DFT results

We ran RPBE on Nb self-diffusion along the Σ3 (112)[1-10] symmetric tilt grain boundary in bcc Nb (remark: the same calculation in r2SCAN missed its lab check) and found that its E_f(V_Nb) is 2.34 eV and its niobium self-interstitial formation energy is 3.05 eV.